Simulation summary

When the point defect S_Ag⁰ in FeAgS2 (#122) (40-atom cell) is calculated with r2SCAN meta-GGA, the mean outward shift of the defect site's first shell of neighbours is 0.144 Å and the largest shift of a host atom is 0.658 Å. When a neutral La vacancy (site 4 of 4) in CaLa9Y2 (P4/mmm) (24-atom cell) is calculated with DFT (PBEsol), the density of states within about 0.4 eV of the Fermi level is 1.521 states/eV per atom. We ran HSE06 hybrid DFT on the (11-20) AgCsTeCl6 surface (#149) (3.5 Å film) (remark: doubtful: a missing or small moment may come from starting with too little spin, or none) and found that its calculated smallest direct gap is 0.571 eV. When the point defect P_Si (site 4 of 10) in SnGe2Si5 (#156) (1 in 30) is calculated with MACE-MPA-0 (machine-learned potential), the substitution energy is 0.1 eV. We ran DFT-LDA on the (110) AlCoIrHf surface (#216) (4.3 Å film) and found that its magnetic moment is 0.0 μB per atom. When AlFe2Si (#123) is calculated with DFT (PBEsol), the elastic Debye temperature is 693.8 K. We ran SG4 on the point defect V_Ag⁰ (site 4 of 5) in In3CuAg12 (#123) (32-atom cell, from the pure elements) (remark: doubtful: it includes the strain energy of another functional's geometry) and found that its formation energy is 1.0 eV. When the (100) surface of SrPdAuSi2 (I-4m2) (8.7 Å film) is calculated with HISS, the density of states within about 0.2 eV of the Fermi level is 0.457 states/eV per atom. When the (10-10) CuNi3Y2 surface (#194) (13.2 Å film) is calculated with r2SCAN meta-GGA, the density of states within about 0.2 eV of the Fermi level is 0.657 states/eV per atom. When the (11-20) AuV4C2S surface (#187) (4.5 Å film) is calculated with HSE06 hybrid DFT, the calculated band gap is 0.0 eV. We ran MACE-MPA-0+D3(BJ) (machine-learned potential) on Zn6Cd2SeSTe6 (#8) and found that its formation energy is -0.5 eV per atom. When Pt3CoSe6 (#148) is calculated with OFR2, the formation energy is -0.3 eV per atom. When the (001) surface of SrZnGa2 (Cmcm) (6.7 Å film) is calculated with HSE06 hybrid DFT, the calculated band gap is 0.0 eV. When Al substituting for Sn (next to 6 In and 6 Sn) in In7Sn5 (Pmm2) (10% Al) is calculated with DFT-LDA (remark: doubtful), the density of states within about 0.4 eV of the Fermi level is 0.431 states/eV per atom. When the point defect V_Ag⁰ in AgCo2Sc5 (#69) (32-atom cell) is calculated with r2SCAN meta-GGA, the mean outward shift of the defect site's first shell of neighbours is -0.004 Å and the largest shift of a host atom is 0.045 Å. When the point defect P_S (5-fold site) in V2CrS4 (#2) (1 in 16) is calculated with DFT (PBEsol), the lattice constant a is 3.162 Å, the lattice constant b is 5.781 Å, the lattice constant c is 6.273 Å, the mean distance from the doped site to its 5 nearest neighbours is 2.418 Å and the change in volume per atom is -0.401 %. When a neutral Rb vacancy (5-fold site) in RbSO2H (C2/m) (40-atom cell) is calculated with DD-RSH-CAM (remark: doubtful: a hybrid seldom loses a moment, so this one has probably kept a false state from its start), the calculated widest gap near the Fermi level is 4.810 eV, the calculated gap between filled and empty levels is 0.000 eV, the net spin moment of the cell is 0.000 μB and the largest spin moment on one atom is 0.137 μB. When the (010) Ni3W4 surface (#8) (4.0 Å film) is calculated with SOGGA (remark: doubtful: the cell's symmetry or starting geometry may have kept it from a lower structure), the density of states within about 0.2 eV of the Fermi level is 1.323 states/eV per atom. When LuYCl3F3 (#42) is calculated with HSE06@PBE, the calculated band gap is 6.0 eV. We ran mBEEF on the (100) surface of TiSiNbGe3 (C2) (8.6 Å film) and found that its density of states within about 0.2 eV of the Fermi level is 0.544 states/eV per atom. We ran SevenNet-0+D3(BJ) (machine-learned potential) on the (010) RbCO2 surface (#55) (22.6 Å film) and found that its surface energy is 1.2 J/m². We ran DFT (PBEsol) on Ga2Cu8ScGd (#115) and found that its volume is 14 Å³ per atom. We ran HSE06 hybrid DFT on Hf3Ti3CoSb2 (P-62m) and found that its density of states within about 0.4 eV of the Fermi level is 0.551 states/eV per atom. When the point defect Sb_As⁰ (site 1 of 4) in Ga8As5Sb3 (#81) (32-atom cell) is calculated with B3PW91, the calculated widest gap near the Fermi level is 1.146 eV and the calculated gap between filled and empty levels is 1.146 eV. We ran mBEEF on the point defect Mn_B in c-BN (1 in 27) and found that its calculated widest gap near the Fermi level is 1.514 eV and its calculated gap between filled and empty levels is 0.000 eV. In experiments on undoped BN (cubic, F-43m), the band gap is 6.4 eV. We ran HSE06 hybrid DFT on TaO2F (#74) and found that its volume is 15 Å³ per atom. We ran DFT (PBEsol) on a neutral Sn-on-Pb antisite (site 1 of 4) in Pb5Sn3S8 (Pmm2) (32-atom cell, from the pure elements) and found that its formation energy is 0.2 eV. We ran mBEEF on the point defect Cu_In in InSiTe3 (#162) (1 in 6) (remark: doubtful: it includes the strain energy of another functional's geometry) and found that its substitution energy is 1.8 eV. We ran PET-OMat-S (machine-learned potential) on the point defect Pb_Bi (site 3 of 3) in BiTeO4 (#1) (1 in 8) and found that its substitution energy is 1.0 eV. When Pd2SeTeS2 (P1) is calculated with rVV10, the volume is 23 Å³ per atom. We ran HSE06 hybrid DFT on the (100) surface of Ba2Au (I4/mcm) (11.8 Å film) and found that its work function is 2.3 eV. We ran MS1 on the (100) surface of SrRuIrGa2 (I-4m2) (12.7 Å film) and found that its density of states within about 0.2 eV of the Fermi level is 0.630 states/eV per atom.